We ran HSE on a (001) thin film of yttrium manganese germanide YMnGe (slab thickness of about 14 Å, indexed in the ordered cell, Y atoms nearest the surface replaced with Mg) and found that its net spin moment is 1.29 Bohr magnetons per atom.
When the (10-10) face of tantalum iron germanide TaFeGe (space group P-62m) (5.4 Å slab) is calculated with r²SCAN, the net spin moment is 0.79 Bohr magnetons per atom.